First-principles data

According to r2SCAN on HSE06 geometries, Al on Hf's site next to N on O's site in monoclinic HfO2 (P21/c) (charge +3, spin 1/2, on the O site with 3 Hf at a mean 2.08 Å, about C1 symmetry, nucleus: Hf with 6 O at 2.00 to 2.24 Å and 1 N at 2.84 Å, 2.84 Å from the atom with the most spin) has a spin-up minus spin-down electron count in the atom's Voronoi cell of 0.013 electrons. According to r2SCAN on HSE06 geometries, substitutional Sn on the Si site in β-silicon nitride (No. 176) (charge -1, spin 1/2, about Cs symmetry, nucleus: Sn with 4 N at 2.03 to 2.11 Å, part of the defect and with the most spin) (remark: this charge is never the stable one) has a spin-up minus spin-down electron count in the atom's Voronoi cell of 0.401 electrons.